Simulation summary

compound  space group  functional  remark  result
AuCuSb  F4̄3m  RPA@r2SCAN  -  formation energy 0.05 eV per atom
ZnGa₃Ge₄  Imm2  PET-OMAD-S (machine-learned potential)  doubtful: it relaxed to a cell whose proportions differ from the given one's by over 8%  bulk modulus 61 GPa